Computed values

crystal & symmetry & case & method & calculated electronic band gap [eV] & experiment \\
\hline
MoSi$_{3}$C$_{4}$ & No. 156 & +1.5% shear, axes [11-20] and [1-100] & DFT-LDA & 0.00 & - \\
SiSn & No. 221 & - & DFT-LDA & 0.00 & - \\
cubic AlP & - & - & GW (G₀W₀@PBE) & 2.36 & band gap 2.45 eV (zincblende, 298 K, indirect) \\
AlBN$_{2}$ & No. 156 & - & HSEsol & 5.34 & - \\